Simulation summary

Formula  Functional  Remark  Thermodynamic threshold energy at 0 K [eV]
EI fragmentation of gaseous Pt(PF₃) to Pt⁺ (Pt(PF₃) + e⁻ → Pt⁺ + PF₃ + 2e⁻)  ωB97M-V//ωB97X-D3(BJ)  not checked against measurements; unsure, as CCSD(T) disagrees; includes a large, rough spin-orbit shift  11.28